Computed values

monoclinic HfO2 (space group P21/c), Lu on Hf's site next to interstitial Li by HSE06 (remark: some electrons of Lu_Hf–Li_i(-2) may be the host's own; some electrons of Li_i(-1) may be the host's own) -> binding energy of the complex for Lu_Hf^- + Li_i^- ⇌ (Lu_Hf–Li_i)^2- (positive = bound) -0.03 eV